Calculated properties

- SiO2 on a Si(110) substrate, Si dangling bond (backed by three Si, a centre of the Pb family) near the interface, 0.9 Å into the Si from interface 1, total charge 0, reaction: Si• + NH3 → Si-NH2 + H: r2SCAN+rVV10 (remark: one path at one site in one model; the bonds that change differ from those named; the released atom ends up bonded, not free; not checked against measurements) energy at the top of the minimum-energy path relative to the unreacted neutral dangling bond and isolated NH3 0.41 eV
- threefold-coordinated Ge with two Si and one Ge neighbours and an unpaired dangling bond, near SiO2 on relaxed Si0.5Ge0.5(001), 0.5 Å into the Si0.5Ge0.5 from interface 2, total charge 0, reaction: Ge• + NH3 → Ge-NH2 + H: LC-ωPBE (remark: one path at one site in one model; the bonds that change differ from those named; the released atom ends up bonded, not free; not checked against measurements) energy at the top of the minimum-energy path relative to the unreacted neutral dangling bond and isolated NH3 1.26 eV, EFS relative to neutral DB + NH3(g) 0.56 eV